First-principles data

1. zeta-Nb$_{2}$O$_{5}$, W$_\text{i}$: hybrid DFT (HSE06) (remark: a lower state may be missing; spin-orbit coupling matters here, and is left out; less sure for a partly filled d or f shell; an unsure finite-size correction; a charge may not be stable; the host's gap is unsure; the guest may have taken a host atom's site; this method missed its lab check) (6+/5+) transition level above the valence band 2.71 eV, (6+/5+) transition level below the conduction band 1.37 eV